Computed values

compound & space group & case & functional & remark & result \\
\hline
chalcopyrite AlAgS$_2$ & I$\bar{4}$2d, #122 & Pb substituting for Al (Pb$_\text{Al}$), 1 in 8 & DFT (r2SCAN) & - & lattice constant a 5.749 Å; lattice constant c 10.60 Å; mean distance from the doped site to its 4 nearest neighbours 2.660 Å; change in volume per atom 3.426 % \\
Sn$_4$RhLa$_2$ & Amm2, #38 & (010) face, 4.6 Å film & hybrid DFT (HSE06) & - & work function 3.23 eV \\
In3Al2P3Sb2 & Cm & neutral P-on-Al antisite (next to 4 Sb), 30-atom cell & hybrid DFT (HSE06) & - & computed widest gap near the Fermi level 0.435 eV; computed gap between filled and empty levels 0.435 eV \\
Ag$_3$Y$_3$Si$_2$Ge & P$\bar{6}$2m, #189 & - & PET-OMat-S (machine-learned potential) & - & bulk modulus 84 GPa \\
BiIn$_3$Te & P2$_1$/m, #11 & - & DFT (PBEsol) & - & lattice constant a 7.120 Å; lattice constant b 4.598 Å; lattice constant c 9.663 Å; density 7.570 g/cm³; mean distance to the nearest neighbour 3.062 Å; β of the conventional cell 109.2 ° \\
ReWNb$_2$Se$_8$ & Pmm2, #25 & Sb substituting for Se (Sb$_\text{Se}$) (site 3 of 4), 1 in 16 & MS-B86bl & - & density of states within about 0.4 eV of the Fermi level 0.452 states/eV per atom; net spin moment of the cell 0.033 μB; largest spin moment on one atom 0.005 μB \\
TaAgO$_3$ & P4/mbm, #127 & (100) face, 8.3 Å film & MACE-MPA-0+D3(BJ) (machine-learned potential) & - & surface energy 1.26 J/m2 \\
SnIr$_4$Sr$_2$Sb$_3$ & C222, #21 & Ge substituting for Sb (Ge$_\text{Sb}$) (5-fold site), 1 in 9 & DFT (r2SCAN) & - & substitution energy -0.06 eV \\
Ni$_2$PtMo & I4/mmm, #139 & (100) face, 3.7 Å film & DFT-LDA & - & density of states within about 0.2 eV of the Fermi level 1.539 states/eV per atom \\
Si6Ge5Sn & P-4m2 & neutral Sn-on-Ge antisite (site 1 of 3), 24-atom cell & DFT (r2SCAN) & - & mean outward shift of the defect site's first shell of neighbours 0.124 Å; largest shift of a host atom 0.125 Å \\
TiVSi$_4$ & F222, #22 & (110) face, 8.1 Å film & DFT (PBEsol) & - & mean distance to the nearest neighbour 2.459 Å; distance between the film's outermost nuclei 7.056 Å; shortest distance between two atoms 2.406 Å \\
Zr2PdSi2 & Immm & neutral Pd vacancy, 35-atom cell & DFT (r2SCAN) & - & mean outward shift of the defect site's first shell of neighbours -0.108 Å; largest shift of a host atom 0.118 Å \\
Al$_3$Ga$_2$PdMg$_3$ & P31m, #157 & neutral Mg-site vacancy (V$_\text{Mg}$), 27-atom cell & hybrid DFT (HSE06) & - & density of states within about 0.4 eV of the Fermi level 0.297 states/eV per atom \\
Ru2CoNiGe4 & Cm & (010) surface, 5.6 Å film & vdW-DF-cx & - & density of states within about 0.2 eV of the Fermi level 0.647 states/eV per atom \\
Ba2Y2Bi2S & I4/mmm & (100) surface, 7.7 Å film & hybrid DFT (HSE06) & doubtful: it includes the strain energy of another functional's geometry & surface energy 0.56 J/m2 \\
Sr2Ag2TeSBr2 & Imma & - & BEEF-vdW & - & electron effective mass 0.23 m_e \\
Nb2WVS8 & Pmm2 & - & SOGGA & - & density of states within about 0.4 eV of the Fermi level 0.508 states/eV per atom; largest spin moment on one atom 0.884 μB \\
Ti4W & P21/m & (001) surface, 6.9 Å film & DFT (r2SCAN) & - & computed band gap 0.00 eV \\
La$_2$Si$_2$O$_7$ & P1, #1 & Se substituting for O (Se$_\text{O}$) (site 1 of 14), 1 in 28 & r2SCAN+rVV10 & doubtful: it includes the strain energy of another functional's geometry & substitution energy 4.42 eV \\
Y2LuAlO6 & R-3 & neutral O vacancy, 30-atom cell, from the pure elements & SevenNet-l3i5 (machine-learned potential) & - & formation energy 7.03 eV \\
AuIr$_2$Si$_2$ & I4/mmm, #139 & (101) face, 10.4 Å film & r2SCAN+SOC & - & work function 4.65 eV \\
AlAuV$_4$C$_2$ & P$\bar{6}$m2, #187 & (11$\bar{2}$0) face, 4.3 Å film & EV93 & - & density of states within about 0.2 eV of the Fermi level 0.583 states/eV per atom \\
Ca3Cu2O5 & Immm & - & PBEsol+U & - & density of states within about 0.4 eV of the Fermi level 0.192 states/eV per atom \\
NbTi$_2$Ge$_6$ & C222, #21 & (001) face, 20.2 Å film & DFT (PBEsol) & - & density of states within about 0.2 eV of the Fermi level 0.565 states/eV per atom \\